Simulation summary

Crystal & Symmetry & System & Functional & Remark & Result & experiment \\
\hline
Gd$_{2}$Sn$_{0.5}$Ru$_{1.5}$O$_{7}$ & Fd$\bar{3}$m & random substitutional alloy & r2SCAN & - & average Sn–O nearest-neighbor distance 2.06 Å; average Ru–O nearest-neighbor distance 2.01 Å & - \\
benitoite-type KMgP$_{3}$O$_{9}$ & - & substitutional nitrogen on the oxygen site (NO), 6k site at (0.43, 0.28, 0.25) & r²SCAN with HSE06 band edges & further charges may be stable & PL FWHM (300 K, electron capture, initial charge 0) 0.82 eV & - \\
InGa7As8 & F-43m & interstitial H & DD-RSH-CAM & - & transition level ε(−1/+1) measured from the VBM 0.88 eV; transition level ε(−1/+1) measured down from the CBM 0.32 eV & - \\
orthorhombic CrThS$_{3}$ & Pnma & (100) surface plane, outermost layer 2 S, subsurface Th and S, from the bulk band edges & HSE06 & - & ionisation energy 5.7 eV & - \\
TiTaMoGa & P4mm & (101) surface, ending in half a plane of Mo over Ti and, on the other side, ending in half a plane of Mo over Ta & r2SCAN & - & average surface energy of the two slab faces 2.59 J/m²; mean tensile surface stress averaged over in-plane directions 1.7 N/m & - \\
MnAl$_{2}$O$_{4}$ spinel & - & - & r²SCAN+U & - & energy above the convex hull 0.0 meV/atom; crystal density 4.15 g/cm³ & density = 4.03 g/cm³ (galaxite, given as specific gravity) \\
ZnS & - & germanium hopping between interstitial positions, zinc-blende, charge state 0 & RPA+ on HSE06's orbitals & this method missed its lab check & migration energy E$_{m}$ for 3D transport 0.69 eV & - \\
rhombohedral Pb$_{2}$ZrTiO$_{6}$ & R3m & substitutional lanthanum on the lead site (LaPb), lattice site 3a (0 0 0.5), growth environment most favourable for its incorporation & r²SCAN with HSE06 band edges & further charges may be stable & defect formation energy of the +1 charge state for E$_{F}$ at the valence band edge -2.06 eV & - \\
tetragonal GeO$_{2}$ & - & silicon-silicon pair (SiGe–SiGe) & PBE0 & - & pairing energy (positive means attraction) for (Si$_\text{Ge}$-Si$_\text{Ge}$)$^{×}$ from Si$_\text{Ge}^{×}$ + Si$_\text{Ge}^{×}$ -0.03 eV & - \\
tetragonal LaNiPdSi$_{2}$ & I$\bar{4}$m2 & (001) surface plane, outermost layer Si, subsurface NiPd & r2SCAN & - & vacuum work function 4.8 eV & - \\
triclinic RbAgBi$_{2}$Br$_{8}$ & P$\bar{1}$ & - & r²SCAN+rVV10 & - & nearest-neighbour bond length d(Ag–Br) 2.65 Å; nearest-neighbour bond length d(Bi–Br) 2.76 Å; nearest-neighbour bond length d(Rb–Br) 3.24 Å & - \\
tetragonal RbNaS & P4/nmm & (100) surface plane, outermost layer a half layer of RbNaS, subsurface RbNaS, from the bulk band edges & r²SCAN+rVV10 & - & ionisation energy 4.0 eV & - \\
tetragonal Ag$_{2}$MgSnS$_{4}$ & P$\bar{4}$2m & neutral tin vacancy (VSn), in the tin-rich limit & r2SCAN & - & net magnetic moment change Δμ 0.0 μ_B & - \\
monoclinic Cu(C$_{4}$H$_{4}$N$_{2}$)(SCN) & P2$_{1}$ & substitutional phosphorus on the nitrogen site (PN), 2a site at x = 0.23, y = 0.88, z = 0.29, in equilibrium with the competing phases the host would decompose into & r²SCAN+rVV10 with HSE06 band edges & - & formation energy with the Fermi level at midgap 0.94 eV & - \\
YScO3 & Pnma & Y vacancy & r²SCAN with HSE06 band edges & - & unpaired electron count at charge +3 0.00; unpaired electron count at charge +1 0.00; unpaired electron count at charge -1 0.00; unpaired electron count at charge -2 1; unpaired electron count at charge -3 0.00 & - \\
tetragonal ZrNiGa$_{2}$ & I4mm & (101) surface plane, outermost layer Ni, subsurface 3 Ga & r2SCAN & - & vacuum work function 4.3 eV & - \\